{"compound": "CdHg₂S₃", "space_group": "Cmc2₁", "system": "(1 0 0) face, 6.2 Å thick film", "method": "PBEsol", "electron affinity χ [eV]": 4.21}
{"compound": "CuTi₃Zn₂", "space_group": "P4/mmm", "system": "neutral Cu-on-Zn antisite defect, 24-atom supercell, referenced to the pure elements", "method": "optPBE-vdW", "remark": "doubtful: it includes the strain energy of another functional's geometry", "E_form [eV]": 0.33}
{"compound": "Ba2PbB6O12", "space_group": "R-3", "system": "neutral Pb-on-Ba antisite, 42-atom cell, from the pure elements", "method": "PBEsol", "E_form [eV]": 4.55}
{"compound": "HfS₈Sn₂Zr", "space_group": "I-4m2", "system": "neutral Hf-on-Sn antisite defect (site 1 of 2), supercell of 24 atoms", "method": "HSE06", "computed widest DOS gap near the Fermi level EF [eV]": 2.336, "computed gap between the highest occupied and lowest unoccupied levels [eV]": 2.336}